First-principles data

At the HSE06 ΔSCF on r2SCAN+rVV10 geometries level, a surface Ga atom (bonded to 3 O; 2.5 Å below the adsorbate-free surface's top heavy atom) beside reacted Si2H6 (split into H3OSi (with O from the slab, with no bond to the surface) and SiH3 (on O)) on clean a-InGaZnO<sub>4</sub> slab (surface concentration Γ = 0.86 nm⁻²) (remark: its lab check passed, but had no case like this; one small patch, and a learned potential made the glass; its calibration, in a metal, may not carry over; other products may be lower) shows a core-level Ga 2p3/2 binding energy (from the vacuum level of the adsorbate-free surface, calibrated to one measured line) of 1122.99 eV.